Computed values

nitrided SiO2 on the (0001) and (000-1) faces of 4H-SiC, model's 78 C atoms bonded to four Si in the 4H-SiC in a stack; PBEsol on HSE06 geometries (remark: atoms' shifts narrowly missed their lab check; one small model of the interface); mean initial-state C 1s binding-energy shift (relative to the mean line inside the 4H-SiC): 0.01 eV; lowest initial-state C 1s binding-energy shift (relative to the mean line inside the 4H-SiC): -1.41 eV; highest initial-state C 1s binding-energy shift (relative to the mean line inside the 4H-SiC): 1.09 eV